## HgAg2GeSe3S (Cm, no. 8)
r2SCAN+rVV10 results
density ρ: 6.30 g/cm³
decomposition energy ΔEd (compound minus competing phases): 24 meV atom⁻¹
E_coh: 3.02 eV atom⁻¹

## Co5EuP3 (Cmcm, no. 63)
r²SCAN results
density ρ: 7.77 g/cm³
decomposition energy ΔEd (compound minus competing phases): 2 meV atom⁻¹
E_coh: 4.65 eV atom⁻¹
total DOS at the Fermi energy: 0.49 per eV per atom

## Zr3Li2N4 (P3m1, no. 156)
r²SCAN results
density ρ: 5.68 g/cm³
decomposition energy ΔEd (compound minus competing phases): 122 meV atom⁻¹
E_coh: 5.85 eV atom⁻¹
total DOS at the Fermi energy: 0.17 per eV per atom

## SrY9Ga2S8 (P2/m)
PBEsol results
density ρ: 4.90 g/cm³
decomposition energy ΔEd (compound minus competing phases): 33 meV atom⁻¹
total DOS at the Fermi energy: 0.29 per eV per atom